DFT results

Within r²SCAN, AgV₄Se₈ in C2/m, monoclinic is found to have an average volume per atom of 21.5 Å³/atom.
Within r2SCAN+rVV10, B₈P₄Br₆ in P1̄, triclinic is found to have an average volume per atom of 23.6 Å³/atom.
Within r²SCAN, K2CoH5 in P4/mmm is found to have an average volume per atom of 14.1 Å³/atom.
Within r²SCAN, Na₃Sc₃TeS₈ in R3̄m, rhombohedral is found to have an average volume per atom of 21.8 Å³/atom.
Sr₃Cr₂NbO₉ in P3̄m1, trigonal was studied in r2SCAN+U, where its average volume per atom equals 11.9 Å³/atom.
Mn₂AsO₆ in P4₂/mnm, tetragonal was studied in r2SCAN+U, where its average volume per atom equals 9.7 Å³/atom.
Within r²SCAN, IrPtZn₄Ge₂ in P6̄m2, hexagonal is found to have an average volume per atom of 15.6 Å³/atom.
LaAgIn₆ in Cmmm, orthorhombic was studied in r²SCAN, where its average volume per atom equals 25.9 Å³/atom.
Within r2SCAN+rVV10, Rb₃Ca₂CuCl₉ in C2/m, monoclinic is found to have an average volume per atom of 27.4 Å³/atom.
Within r2SCAN+U, BiCuO(AsO₄) in P1̄, triclinic is found to have an average volume per atom of 13.7 Å³/atom.
Within r²SCAN, Na₂PbSnF₆ in R3, rhombohedral is found to have an average volume per atom of 15.9 Å³/atom.
La₃Mg₃IrAu₂ in P6̄2m, hexagonal was studied in r²SCAN, where its average volume per atom equals 24.6 Å³/atom.